According to r²SCAN+rVV10, KW3Si6 (C2/m) has a V/N of 19 Å³ per atom.

At the DFT-r2SCAN level, a (110) slab of La1 Li3 N2 (Pmc21) shows a surface energy γ of 0.8 J m-2.

At the r²SCAN+U level, the (0001) surface of Ca2Fe10O17 (P321) (remark: may be polar) shows a surface energy γ of 1.1 J m-2.

At the DFT-r2SCAN level, Pd21 Rh3 Y8 (Fm-3m) shows a D_calc of 9.89 g/cm^3, a signed distance to the hull of all other phases (positive above) of 34 meV/atom, a cohesion energy of 5.04 eV atom⁻¹ and a density of states at the Fermi energy of 0.47 per eV per atom.

At the HSEsol level, Ca7ZnO8 (P4/mmm) shows a computed bandgap energy of 4.4 eV.

At the r²SCAN+rVV10, averaged at 300 K level, O6 Sc2 Te1 (P321) shows a mean hole effective mass mh* of 10.40 mₑ.

According to DFT-r2SCAN, Cr3 Ge1 Hg1 Ru2 (P4/nmm) has a V/N of 15 Å³ per atom.

According to r²SCAN+rVV10, Ag2 Sn1 Te3 (Imm2) has a V/N of 33 Å³ per atom.

According to the study of adsorption in HSE06 (starting from r²SCAN's structures), a (0001) slab of C8 Cu1 Ge4 Se8 Ta16 (P63/mmc) has a hybrid-DFT (HSE06) adsorption energy for *O of 2.95 eV.

According to HSE06 with spin-orbit coupling, Pb1 Sn1 Te2 (R-3m) has an Eg,dir − Eg (HSE06+SOC) of 0.00 eV and an Eg(HSE06) − Eg(HSE06+SOC) of 0.60 eV.

According to DFT-HSE06, CaAl2ON2 (Cmc21) has a formation energy per atom of -1.9 eV atom⁻¹.

According to PBE0, Ac1 F5 Na2 (Cmcm) has a formation energy per atom of -3.5 eV atom⁻¹.

According to DFT-r2SCAN, Ti2Ga5Ge (P4/mmm) has a formation energy per atom of -0.4 eV atom⁻¹.

At the DFT-r2SCAN level, C5 Mo1 Sc1 W2 Zr1 (Pm) shows a V/N of 11 Å³ per atom.

At the DFT-r2SCAN level, C2 Ge1 Ta1 Y2 (P63/mmc) shows a B0 of 141 GPa.

At the DFT-r2SCAN level, a (01-12) slab of Hf1 Pt6 Y1 (R-3m) shows a work function of 4.8 eV.

According to r²SCAN+U, Ba1 Fe1 O2 (P42/mmc) has a formation energy per atom of -2.2 eV atom⁻¹.

According to DFT-r2SCAN, H_i in Ba1 K1 Pt4 (F-43m) has a change in total magnetization of the cell upon insertion of one H atom of 0.00 Bohr magnetons.

According to DFT-r2SCAN, a (110) slab of Pd13 Te3 (Fd-3m) (remark: on the Pd4Te side of (110), next to Pd) has a r2SCAN activation energy for dissociation of adsorbed CH4 of 0.79 eV, an energy barrier for dissociating gaseous CH4 on the surface (r²SCAN) of 0.59 eV, an energy of dissociatively adsorbed CH4 with adjacent fragments, using the r²SCAN functional of 0.09 eV and a r2SCAN transition-state energy for CH4 dissociation of 0.59 eV.

At the DFT-r2SCAN level, a (110) slab of Bi2 Ge2 O7 (C2/m) shows a surface energy γ of 0.5 J m-2.

At the DFT-r2SCAN level, N9 Zr8 (P63/mmc) shows a shear modulus of 112 GPa and a Young's modulus of elasticity of 289 GPa.

At the DFT-r2SCAN level, CaScGe (P4/nmm) shows a B0 of 53 GPa.

At the DFT-r2SCAN level, Br2 Fe3 Ge1 Mn1 Te2 (P3m1) shows a B0 of 25 GPa.

At the DFT-r2SCAN level, In1 K1 Mo3 O8 (P63mc) shows a net magnetic moment μ of 0.0 μB/atom.

At the DFT-r2SCAN level, a (30-31) slab of Ir1 Os3 (P63/mmc) shows a work function of 5.3 eV.

According to a learned potential (on structures that it relaxed and DFT didn't), Ga1 Ge5 Pt3 (Imm2) (ion: H, by: interstitial, directions: 1) has a MLFF-predicted migration energy Em of H_i along the easiest route of 0.21 eV.

At the DFT-r2SCAN level, Cu1 Fe3 O11 Sr4 Y1 (I4mm) shows a D_calc of 5.39 g/cm^3, a signed distance to the hull of all other phases (positive above) of 27 meV/atom and a cohesion energy of 5.47 eV atom⁻¹.

According to DFT-r2SCAN, O_i in Hf4 Ir1 Mn1 Os2 (P4/mmm) has a binding energy (BE) of one additional O atom of 3.08 eV, a volume change on inserting one O atom of 5.8 Å3 and a change in total magnetization of the cell upon insertion of one O atom of 0.00 Bohr magnetons.

At the PBEsol, with faces that a learned potential relaxed and DFT didn't level, BC8 Sn shows a formation energy of a 5 nm nanoparticle from MLIP-relaxed slabs (no DFT relaxation) of 0.240 eV atom⁻¹.

At the DFT-r2SCAN level, H_i in Be1 Cu11 In1 Mg2 Sn5 Te20 (I-4) shows a binding energy (BE) of one additional H atom of -0.98 eV, a volume change on inserting one H atom of 17.0 Å3 and a change in total magnetization of the cell upon insertion of one H atom of 0.00 Bohr magnetons.

At the DFT-r2SCAN level, B4 Re1 U1 (Cmmm) shows a largest atomic magnetic moment of 1.32 Bohr magnetons, a net magnetization of 0.00 T, an absolute value of the spin polarization at EF of 0.00 % and a ferromagnetic stabilization energy relative to the lowest competing magnetic order of -18 meV per magnetic atom.

At the DFT-r2SCAN level, Cu5 K1 S3 (Cmcm) shows a net magnetic moment μ of 0.0 μB/atom.